crystal & system & method & remark & log10 of the uptake rate on W(110) over that on Si3N4 (250 °C) & log10 of the uptake rate on W(110) over that on Si3N4 (400 °C) & log10 of the uptake rate on W(110) over that on Si3N4 (550 °C) \\
\hline
bare W(110) surface versus an amorphous Si₃N₄ surface with 4.3 NH₂ per nm² and 4.3 NH per nm² & initial uptake of Si2Cl6 with no inhibitor, 10 Pa precursor partial pressure & transition-state theory on rev-vdW-DF2//r²SCAN+rVV10 (no better than guessing on published processes) & this method missed its lab check on sticking probabilities; first steps on ideal surfaces, not a film's selectivity; one patch of a glass that a learned potential made; the slab has a lower form; this approach missed its lab check on selectivity & 2.0 & 2.1 & 2.1 \\